Calculated properties

ZB InAs, Cl replacing As (Cl_As), charge +2, no free-carrier scattering, 1e20 defects/cm³ / PBEsol (partly with r²SCAN force constants) + T-matrix and Boltzmann transport (remark: the same calculation in r2SCAN missed its lab check on dopants that give free carriers; the defect's scattering is probably a little low; the host's gap nearly or wholly closes in this functional) / lattice thermal conductivity κL at 300 K for a boundary mean free path of 20 nm 2.43 W/m-K / lattice thermal conductivity κL at 300 K for a boundary mean free path of 100 nm 4.23 W/m-K / lattice thermal conductivity κL at 300 K for a boundary mean free path of 1000 nm 6.89 W/m-K
4H-SiC, Mn replacing Si (Mn_Si), 4H polytype, quasi-cubic (k) Si site, charge -2, 5 unpaired electrons, no free-carrier scattering, 1e20 defects/cm³, averaged over directions / PBEsol (partly with r²SCAN force constants) + T-matrix and Boltzmann transport (remark: the same calculation in r2SCAN missed its lab check on dopants that give free carriers; the defect's scattering is probably a little low; leaves out scattering by the defect's spin or reorientation) / lattice thermal conductivity κL at 300 K for a boundary mean free path of 20 nm 24.0 W/m-K / lattice thermal conductivity κL at 300 K for a boundary mean free path of 100 nm 50.2 W/m-K / lattice thermal conductivity κL at 300 K for a boundary mean free path of 1000 nm 93.1 W/m-K
cubic diamond (C), Pt at a substitutional site (Pt_C), charge +1, 1 unpaired electron, no free-carrier scattering / r²SCAN + T-matrix and Boltzmann transport (remark: this method missed its lab check on dopants that give free carriers; leaves out scattering by the defect's spin or reorientation; rough, as it's largely extrapolated to long waves; rough, as its electronic state depends on the k-points; the force constants are rough) / lattice part of the thermal conductivity at 300 K with 1 × 10²¹ defects per cm³ 65.6 W/m-K
zinc-blende GaP, Si replacing Ga (Si_Ga), charge +1, no free-carrier scattering, 1e20 defects/cm³ / PBEsol (partly with r²SCAN force constants) + T-matrix and Boltzmann transport (remark: the same calculation in r2SCAN missed its lab check on dopants that give free carriers) / lattice thermal conductivity at 300 K with defect scattering from the mass difference only 72.4 W/m-K
ZnInGaO4 [R3m], B on Ga's site, ordered model, charge +2, B relaxed off the site, no free-carrier scattering, averaged over directions / PBEsol (partly with r²SCAN force constants) + T-matrix and Boltzmann transport (remark: the same calculation in r2SCAN missed its lab check on dopants that give free carriers; the defect's scattering is probably a little low; the real, disordered material conducts heat much less well) / lattice heat conductivity for 1 × 10¹⁷ defects per cubic centimetre at 300 K 23.2 W/m-K / phonon thermal conductivity at 300 K and a defect density of 1 × 10¹⁸ cm⁻³ 23.1 W/m-K / κph (T = 300 K, n_def = 1 × 10¹⁹ cm⁻³) 21.7 W/m-K / lattice heat conductivity for 1 × 10²⁰ defects per cubic centimetre at 300 K 15.7 W/m-K / lattice part of the thermal conductivity at 300 K with 1 × 10²¹ defects per cm³ 7.33 W/m-K
zinc-blende GaAs [F-43m], Sc replacing Ga (Sc_Ga), neutral / PBEsol (partly with r²SCAN force constants) + T-matrix and Boltzmann transport (remark: the same calculation in r2SCAN missed its lab check; from a small supercell, whose images affect the defect strongly) / lattice heat conductivity for 1 × 10¹⁷ defects per cubic centimetre at 300 K 35.9 W/m-K / phonon thermal conductivity at 300 K and a defect density of 1 × 10¹⁸ cm⁻³ 35.3 W/m-K / κph (T = 300 K, n_def = 1 × 10¹⁹ cm⁻³) 31.4 W/m-K / lattice heat conductivity for 1 × 10²⁰ defects per cubic centimetre at 300 K 20.6 W/m-K / lattice part of the thermal conductivity at 300 K with 1 × 10²¹ defects per cm³ 9.74 W/m-K
wurtzite AlN, Au replacing Al (Au_Al), charge -2, no free-carrier scattering, 1e20 defects/cm³, averaged over directions / HSE06 (partly with r²SCAN force constants) + T-matrix and Boltzmann transport (remark: the same calculation in r2SCAN missed its lab check on dopants that give free carriers; the defect's scattering is probably a little low; may not be converged in the phonon mesh; from a small supercell, whose images affect the defect strongly) / lattice thermal conductivity κL at 300 K for a boundary mean free path of 20 nm 27.1 W/m-K / lattice thermal conductivity κL at 300 K for a boundary mean free path of 100 nm 55.4 W/m-K / lattice thermal conductivity κL at 300 K for a boundary mean free path of 1000 nm 89.1 W/m-K
hexagonal GaN, Fe replacing Ga (Fe_Ga), neutral, 5 unpaired electrons, averaged over directions / HSE06 (partly with r²SCAN force constants) + T-matrix and Boltzmann transport (remark: the same calculation in r2SCAN missed its lab check; leaves out scattering by the defect's spin or reorientation) / lattice heat conductivity for 1 × 10¹⁷ defects per cubic centimetre at 300 K 239 W/m-K / phonon thermal conductivity at 300 K and a defect density of 1 × 10¹⁸ cm⁻³ 238 W/m-K / κph (T = 300 K, n_def = 1 × 10¹⁹ cm⁻³) 236 W/m-K / lattice heat conductivity for 1 × 10²⁰ defects per cubic centimetre at 300 K 219 W/m-K / lattice part of the thermal conductivity at 300 K with 1 × 10²¹ defects per cm³ 143 W/m-K
wurtzite ZnO [P63mc], Sb replacing Zn (Sb_Zn), charge +3, no free-carrier scattering, 1e20 defects/cm³, averaged over directions / PBEsol (partly with r²SCAN force constants) + T-matrix and Boltzmann transport (remark: the same calculation in r2SCAN missed its lab check on dopants that give free carriers; the defect's scattering is probably a little low; the change in the bonds probably reaches beyond the atoms calculated) / lattice thermal conductivity κL at 300 K for a boundary mean free path of 20 nm 7.39 W/m-K / lattice thermal conductivity κL at 300 K for a boundary mean free path of 100 nm 12.0 W/m-K / lattice thermal conductivity κL at 300 K for a boundary mean free path of 1000 nm 17.2 W/m-K
α-Al2O3, interstitial Zn (Zn_i), charge +2, no free-carrier scattering, 1e20 defects/cm³, averaged over directions / r²SCAN + T-matrix and Boltzmann transport (remark: this method missed its lab check on dopants that give free carriers; the defect's scattering is probably a little low) / κL (300 K, massless defect, IFC perturbation only) 31.2 W/m-K
β-Ga2O3, F replacing O (F_O), threefold (two octahedral Ga neighbors) O site, charge +1, no free-carrier scattering, averaged over directions / HSE06 (partly with r²SCAN force constants) + T-matrix and Boltzmann transport (remark: the same calculation in r2SCAN missed its lab check on dopants that give free carriers; the defect's scattering is probably a little low) / lattice heat conductivity for 1 × 10¹⁷ defects per cubic centimetre at 300 K 16.2 W/m-K / phonon thermal conductivity at 300 K and a defect density of 1 × 10¹⁸ cm⁻³ 16.2 W/m-K / κph (T = 300 K, n_def = 1 × 10¹⁹ cm⁻³) 16.1 W/m-K / lattice heat conductivity for 1 × 10²⁰ defects per cubic centimetre at 300 K 15.4 W/m-K / lattice part of the thermal conductivity at 300 K with 1 × 10²¹ defects per cm³ 11.7 W/m-K
β-Si3N4 [P63/m], C replacing N (C_N), 2c (on the threefold axis) N site, neutral, 1 unpaired electron, 1e20 defects/cm³, averaged over directions / PBEsol (partly with r²SCAN force constants) + T-matrix and Boltzmann transport (remark: the same calculation in r2SCAN missed its lab check; leaves out scattering by the defect's spin or reorientation; this method makes the pure crystal's conductivity far too high) / lattice thermal conductivity κL at 300 K for a boundary mean free path of 20 nm 21.6 W/m-K / lattice thermal conductivity κL at 300 K for a boundary mean free path of 100 nm 51.6 W/m-K / lattice thermal conductivity κL at 300 K for a boundary mean free path of 1000 nm 102 W/m-K
monoclinic ZrO2 [P21/c], Ga replacing Zr (Ga_Zr), charge -1, no free-carrier scattering, 1e20 defects/cm³, averaged over directions / PBEsol (partly with r²SCAN force constants) + T-matrix and Boltzmann transport (remark: the same calculation in r2SCAN missed its lab check on dopants that give free carriers; the host's anharmonic force constants fit less well than usual) / lattice thermal conductivity at 300 K with defect scattering from the mass difference only 10.7 W/m-K
cubic BN, As replacing B (As_B), charge +1, 1 unpaired electron, no free-carrier scattering, 1e20 defects/cm³ / HSE06 (partly with r²SCAN force constants) + T-matrix and Boltzmann transport (remark: the same calculation in r2SCAN missed its lab check on dopants that give free carriers; the defect's scattering is probably a little low; leaves out scattering by the defect's spin or reorientation; from a small supercell, whose images affect the defect strongly) / κ_lat at 300 K with the defect modeled as a pure force-constant perturbation 514 W/m-K
bixbyite In2O3 [Ia-3], Nb replacing In (Nb_In), C2-symmetric In site, charge +2, no free-carrier scattering, 1e20 defects/cm³ / HSE06 (partly with r²SCAN force constants) + T-matrix and Boltzmann transport (remark: the same calculation in r2SCAN missed its lab check on dopants that give free carriers; the defect's scattering is probably a little low) / lattice thermal conductivity κL at 300 K for a boundary mean free path of 20 nm 3.49 W/m-K / lattice thermal conductivity κL at 300 K for a boundary mean free path of 100 nm 5.67 W/m-K / lattice thermal conductivity κL at 300 K for a boundary mean free path of 1000 nm 9.41 W/m-K
cubic BAs, Fe replacing B (Fe_B), neutral, 1 unpaired electron, 1e20 defects/cm³ / HSE06 (partly with r²SCAN force constants) + T-matrix and Boltzmann transport (remark: the same calculation in r2SCAN missed its lab check; leaves out scattering by the defect's spin or reorientation; rough, as its spin state depends on the k-points) / lattice thermal conductivity κL at 300 K for a boundary mean free path of 20 nm 16.6 W/m-K / lattice thermal conductivity κL at 300 K for a boundary mean free path of 100 nm 37.0 W/m-K / lattice thermal conductivity κL at 300 K for a boundary mean free path of 1000 nm 55.7 W/m-K
diamond cubic Si [Fd-3m], Mg on Si's site, charge -2, no free-carrier scattering / HSE06 (partly with r²SCAN force constants) + T-matrix and Boltzmann transport (remark: the same calculation in r2SCAN missed its lab check on dopants that give free carriers) / lattice heat conductivity for 1 × 10¹⁷ defects per cubic centimetre at 300 K 173 W/m-K / phonon thermal conductivity at 300 K and a defect density of 1 × 10¹⁸ cm⁻³ 170 W/m-K / κph (T = 300 K, n_def = 1 × 10¹⁹ cm⁻³) 149 W/m-K / lattice heat conductivity for 1 × 10²⁰ defects per cubic centimetre at 300 K 93.7 W/m-K / lattice part of the thermal conductivity at 300 K with 1 × 10²¹ defects per cm³ 37.5 W/m-K
rock-salt MgO, K replacing Mg (K_Mg), charge -1, no free-carrier scattering, 1e20 defects/cm³ / r²SCAN + T-matrix and Boltzmann transport (remark: this method missed its lab check on dopants that give free carriers) / lattice thermal conductivity at 300 K with defect scattering from the mass difference only 50.6 W/m-K
zinc-blende Ge0.5Si0.5, Cr replacing Si (Cr_Si), ordered model, neutral, 2 unpaired electrons, 1e20 defects/cm³ / r²SCAN + T-matrix and Boltzmann transport (remark: this method missed its lab check; leaves out scattering by the defect's spin or reorientation; the real, disordered material conducts heat much less well) / lattice thermal conductivity κL at 300 K for a boundary mean free path of 20 nm 7.61 W/m-K / lattice thermal conductivity κL at 300 K for a boundary mean free path of 100 nm 15.2 W/m-K / lattice thermal conductivity κL at 300 K for a boundary mean free path of 1000 nm 28.1 W/m-K
rutile SnO2 [P42/mnm], In on Sn's site, charge -1, no free-carrier scattering, averaged over directions / PBEsol (partly with r²SCAN force constants) + T-matrix and Boltzmann transport (remark: the same calculation in r2SCAN missed its lab check on dopants that give free carriers; the defect's scattering is probably a little low) / lattice heat conductivity for 1 × 10¹⁷ defects per cubic centimetre at 300 K 38.4 W/m-K / phonon thermal conductivity at 300 K and a defect density of 1 × 10¹⁸ cm⁻³ 38.3 W/m-K / κph (T = 300 K, n_def = 1 × 10¹⁹ cm⁻³) 38.1 W/m-K / lattice heat conductivity for 1 × 10²⁰ defects per cubic centimetre at 300 K 36.1 W/m-K / lattice part of the thermal conductivity at 300 K with 1 × 10²¹ defects per cm³ 26.5 W/m-K
zinc-blende InP [F-43m], Ca on In's site, charge -1, no free-carrier scattering, 1e20 defects/cm³ / r²SCAN + T-matrix and Boltzmann transport (remark: this method missed its lab check on dopants that give free carriers; the defect's scattering is probably a little low) / lattice thermal conductivity κL at 300 K for a boundary mean free path of 20 nm 3.78 W/m-K / lattice thermal conductivity κL at 300 K for a boundary mean free path of 100 nm 7.84 W/m-K / lattice thermal conductivity κL at 300 K for a boundary mean free path of 1000 nm 13.6 W/m-K
zinc-blende AlAs, C replacing Al (C_Al), charge +1, no free-carrier scattering, 1e20 defects/cm³ / r²SCAN + T-matrix and Boltzmann transport (remark: this method missed its lab check on dopants that give free carriers; the defect's scattering is probably a little low) / κ_lat at 300 K with the defect modeled as a pure force-constant perturbation 50.3 W/m-K